Computed values

* VW$_{2}$CN$_{2}$ in C2: DFT (PBEsol) near-Fermi-level density of states (DOS, window half-width ≈ 0.2 eV) 0.345 states/eV per atom, modulus of rigidity (Hill average) 270.7 GPa, E$_{Hill}$ 660.9 GPa, VRH Poisson's ratio 0.221, polycrystalline longitudinal elastic wave velocity v$_{l}$ 7.554 km s⁻¹, aggregate shear-wave velocity V$_{S}$ 4.523 km s⁻¹
* cubic perovskite BaMoO3 in Pm-3m, -0.5% uniaxial strain along [001]: WC near-Fermi-level density of states (DOS, window half-width ≈ 0.2 eV) 0.367 states/eV per atom, energy relative to the unstrained structure 0.221 meV per atom, uniaxial stress (+ tensile, − compressive) -1.273 GPa
* B2 CoZr in Pm-3m: AM05 (remark: not the ground state) near-Fermi-level density of states (DOS, window half-width ≈ 0.2 eV) 1.140 states/eV per atom, ⟨v$_{F}$⟩ 3.963 10⁵ m/s, spin polarisation in the vicinity of the Fermi level -9.62 %, maximum atom-resolved spin moment 0.336 Bohr magnetons
* Pt3Cd in Pm-3m, -0.8% biaxial strain in the (001) plane: r²SCAN+SOC near-Fermi-level density of states (DOS, window half-width ≈ 0.2 eV) 0.872 states/eV per atom, ⟨v$_{F}$⟩ 3.940 10⁵ m/s, energy relative to the unstrained structure 1.285 meV per atom, average in-plane stress (tensile positive) -1.656 GPa
* ErPtBi intermetallic in F-43m, +2% biaxial strain in the (001) plane, other dimensions held: HSE06 hybrid DFT near-Fermi-level density of states (DOS, window half-width ≈ 0.2 eV) 0.028 states/eV per atom, spin polarisation in the vicinity of the Fermi level -0.66 %, maximum atom-resolved spin moment 2.986 Bohr magnetons
* Ti$_{2}$Al intermetallic in P-62m: DFT-LDA near-Fermi-level density of states (DOS, window half-width ≈ 0.2 eV) 0.755 states/eV per atom
* Sc$_{4}$Cu$_{3}$ intermetallic in R-3m: BEEF-vdW near-Fermi-level density of states (DOS, window half-width ≈ 0.2 eV) 1.036 states/eV per atom
* Ga$_{4}$PAsSb$_{2}$ in R3m, at 6 GPa: r2SCAN meta-GGA near-Fermi-level density of states (DOS, window half-width ≈ 0.2 eV) 0.014 states/eV per atom
* BaPtGa intermetallic in P-6m2: rSCAN near-Fermi-level density of states (DOS, window half-width ≈ 0.2 eV) 0.742 states/eV per atom, ⟨v$_{F}$⟩ 4.473 10⁵ m/s
* TiAu2 in I4/mmm, +1.2% biaxial strain in the (100) plane: r²SCAN+D3(BJ) near-Fermi-level density of states (DOS, window half-width ≈ 0.2 eV) 0.448 states/eV per atom, ⟨v$_{F}$⟩ 3.438 10⁵ m/s, spin polarisation in the vicinity of the Fermi level 41.89 %, maximum atom-resolved spin moment 0.505 Bohr magnetons
* lanthanum osmium silicide LaOsSi$_{3}$ in I4mm, -3% biaxial strain in the (001) plane: r2SCAN meta-GGA near-Fermi-level density of states (DOS, window half-width ≈ 0.2 eV) 0.359 states/eV per atom, energy relative to the unstrained structure 24.06 meV per atom, average in-plane stress (tensile positive) -7.379 GPa
* ZrNi$_{2}$Cu intermetallic in P4/mmm: DFT-LDA near-Fermi-level density of states (DOS, window half-width ≈ 0.2 eV) 0.359 states/eV per atom, ⟨v$_{F}$⟩ 4.596 10⁵ m/s
* CaAg2Ge2 in I4/mmm, -1% uniaxial strain along [110]: OFR2 near-Fermi-level density of states (DOS, window half-width ≈ 0.2 eV) 0.293 states/eV per atom, energy relative to the unstrained structure 0.435 meV per atom, uniaxial stress (+ tensile, − compressive) -0.729 GPa
* MgZr3N in Pm-3m: mBEEF near-Fermi-level density of states (DOS, window half-width ≈ 0.2 eV) 0.440 states/eV per atom
* ZrPtPd$_{2}$ intermetallic in Cmcm: DFT (PBEsol) near-Fermi-level density of states (DOS, window half-width ≈ 0.2 eV) 0.273 states/eV per atom, modulus of rigidity (Hill average) 85.72 GPa, E$_{Hill}$ 226.6 GPa, VRH Poisson's ratio 0.322, polycrystalline longitudinal elastic wave velocity v$_{l}$ 4.981 km s⁻¹, aggregate shear-wave velocity V$_{S}$ 2.554 km s⁻¹
* calcium vanadium oxide Ca$_{2}$VO$_{4}$ in I4/mmm: TM near-Fermi-level density of states (DOS, window half-width ≈ 0.2 eV) 0.313 states/eV per atom, spin polarisation in the vicinity of the Fermi level 86.84 %, maximum atom-resolved spin moment 0.846 Bohr magnetons